DFT results

DFT (r2SCAN) run on monoclinic BiGdSr₂O₆ (space group P2₁/c) finished: rms displacement of Bi along the a axis at 298 K = 0.057 Å, root-mean-square displacement of bismuth atoms along b at 298 K = 0.056 Å, √⟨u_c²⟩ of Bi at 298 K = 0.057 Å, rms displacement of O along the a axis at 298 K = 0.094 Å, root-mean-square displacement of oxygen atoms along b at 298 K = 0.095 Å, √⟨u_c²⟩ of O at 298 K = 0.097 Å
DFT (r2SCAN) run on ZnP3O9 (space group Cc) finished: rms displacement of Zn along the a axis at 298 K = 0.095 Å, root-mean-square displacement of zinc atoms along b at 298 K = 0.102 Å, √⟨u_c²⟩ of Zn at 298 K = 0.094 Å, rms displacement of P along the a axis at 298 K = 0.087 Å, root-mean-square displacement of phosphorus atoms along b at 298 K = 0.088 Å, √⟨u_c²⟩ of P at 298 K = 0.087 Å
DFT (r2SCAN) run on SmPd2Al3 (space group P6/mmm) finished: √⟨u_c²⟩ of Sm at 298 K = 0.084 Å, rms vibrational amplitude of samarium in a direction perpendicular to c at 298 K = 0.073 Å, √⟨u_c²⟩ of Pd at 298 K = 0.071 Å, rms vibrational amplitude of palladium in a direction perpendicular to c at 298 K = 0.085 Å, √⟨u_c²⟩ of Al at 298 K = 0.078 Å, rms vibrational amplitude of aluminum in a direction perpendicular to c at 298 K = 0.087 Å
DFT (r2SCAN) run on monoclinic RuLa₂BaO₇ (space group P2₁/c) finished: rms displacement of Ru along the a axis at 298 K = 0.063 Å, root-mean-square displacement of ruthenium atoms along b at 298 K = 0.066 Å, √⟨u_c²⟩ of Ru at 298 K = 0.065 Å, rms displacement of O along the a axis at 298 K = 0.093 Å, root-mean-square displacement of oxygen atoms along b at 298 K = 0.101 Å, √⟨u_c²⟩ of O at 298 K = 0.094 Å
DFT (r2SCAN) run on monoclinic MgAg₂F₈ (space group P2₁/c) finished: rms displacement of Ag along the a axis at 298 K = 0.100 Å, root-mean-square displacement of silver atoms along b at 298 K = 0.111 Å, √⟨u_c²⟩ of Ag at 298 K = 0.097 Å, rms displacement of Mg along the a axis at 298 K = 0.098 Å, root-mean-square displacement of magnesium atoms along b at 298 K = 0.123 Å, √⟨u_c²⟩ of Mg at 298 K = 0.095 Å
DFT (r2SCAN) run on Sr3EuRhO6 (space group R-3c) finished: √⟨u_c²⟩ of Sr at 298 K = 0.075 Å, rms vibrational amplitude of strontium in a direction perpendicular to c at 298 K = 0.076 Å, √⟨u_c²⟩ of Eu at 298 K = 0.057 Å, rms vibrational amplitude of europium in a direction perpendicular to c at 298 K = 0.069 Å, √⟨u_c²⟩ of Rh at 298 K = 0.052 Å, rms vibrational amplitude of rhodium in a direction perpendicular to c at 298 K = 0.058 Å
DFT (r2SCAN) run on rhombohedral OsCa₃LiO₆ (space group R3̄c) finished: √⟨u_c²⟩ of O at 298 K = 0.090 Å, rms vibrational amplitude of oxygen in a direction perpendicular to c at 298 K = 0.093 Å
DFT (r2SCAN) run on tetragonal Cu₂Ba₃O₄F₂ (space group I4/mmm) finished: √⟨u_c²⟩ of Ba at 298 K = 0.085 Å, rms vibrational amplitude of barium in a direction perpendicular to c at 298 K = 0.081 Å, √⟨u_c²⟩ of Cu at 298 K = 0.088 Å, rms vibrational amplitude of copper in a direction perpendicular to c at 298 K = 0.066 Å, √⟨u_c²⟩ of O at 298 K = 0.112 Å, rms vibrational amplitude of oxygen in a direction perpendicular to c at 298 K = 0.080 Å
r2SCAN+rVV10 run on hexagonal ZrSe₂ (space group P6₃mc) finished: √⟨u_c²⟩ of Zr at 298 K = 0.120 Å, rms vibrational amplitude of zirconium in a direction perpendicular to c at 298 K = 0.083 Å, √⟨u_c²⟩ of Se at 298 K = 0.089 Å, rms vibrational amplitude of selenium in a direction perpendicular to c at 298 K = 0.086 Å
DFT (r2SCAN) run on hexagonal GaSrPO (space group P6₃mc) finished: √⟨u_c²⟩ of O at 298 K = 0.086 Å, rms vibrational amplitude of oxygen in a direction perpendicular to c at 298 K = 0.097 Å
DFT (r2SCAN) run on hexagonal CaSO₄ (space group P6₄22) finished: √⟨u_c²⟩ of Ca at 298 K = 0.087 Å, rms vibrational amplitude of calcium in a direction perpendicular to c at 298 K = 0.095 Å, √⟨u_c²⟩ of S at 298 K = 0.073 Å, rms vibrational amplitude of sulfur in a direction perpendicular to c at 298 K = 0.094 Å, √⟨u_c²⟩ of O at 298 K = 0.102 Å, rms vibrational amplitude of oxygen in a direction perpendicular to c at 298 K = 0.121 Å
DFT (r2SCAN) run on warwickite MgScO₄B finished: rms displacement of Mg along the a axis at 298 K = 0.071 Å, root-mean-square displacement of magnesium atoms along b at 298 K = 0.079 Å, √⟨u_c²⟩ of Mg at 298 K = 0.074 Å, rms displacement of Sc along the a axis at 298 K = 0.066 Å, root-mean-square displacement of scandium atoms along b at 298 K = 0.062 Å, √⟨u_c²⟩ of Sc at 298 K = 0.077 Å
r2SCAN+rVV10 run on rhombohedral YLa₃S₆ (space group R3̄) finished: √⟨u_c²⟩ of La at 298 K = 0.105 Å, rms vibrational amplitude of lanthanum in a direction perpendicular to c at 298 K = 0.096 Å, √⟨u_c²⟩ of Y at 298 K = 0.104 Å, rms vibrational amplitude of yttrium in a direction perpendicular to c at 298 K = 0.095 Å, √⟨u_c²⟩ of S at 298 K = 0.123 Å, rms vibrational amplitude of sulfur in a direction perpendicular to c at 298 K = 0.103 Å
r2SCAN+rVV10 run on tetragonal CaSrSb (space group I4/mmm) finished: √⟨u_c²⟩ of Sr at 298 K = 0.097 Å, rms vibrational amplitude of strontium in a direction perpendicular to c at 298 K = 0.116 Å, √⟨u_c²⟩ of Ca at 298 K = 0.115 Å, rms vibrational amplitude of calcium in a direction perpendicular to c at 298 K = 0.104 Å, √⟨u_c²⟩ of Sb at 298 K = 0.091 Å, rms vibrational amplitude of antimony in a direction perpendicular to c at 298 K = 0.101 Å
r2SCAN+rVV10 run on orthorhombic Ag₃Er₂CsTe₅ (space group Cmcm) finished: rms displacement of Er along the a axis at 298 K = 0.111 Å, root-mean-square displacement of erbium atoms along b at 298 K = 0.119 Å, √⟨u_c²⟩ of Er at 298 K = 0.109 Å, rms displacement of Te along the a axis at 298 K = 0.113 Å, root-mean-square displacement of tellurium atoms along b at 298 K = 0.112 Å, √⟨u_c²⟩ of Te at 298 K = 0.111 Å
r2SCAN+rVV10 run on tetragonal CuSr₂O₂I₂ (space group I4/mmm) finished: √⟨u_c²⟩ of Sr at 298 K = 0.104 Å, rms vibrational amplitude of strontium in a direction perpendicular to c at 298 K = 0.085 Å, √⟨u_c²⟩ of Cu at 298 K = 0.107 Å, rms vibrational amplitude of copper in a direction perpendicular to c at 298 K = 0.071 Å, √⟨u_c²⟩ of O at 298 K = 0.114 Å, rms vibrational amplitude of oxygen in a direction perpendicular to c at 298 K = 0.083 Å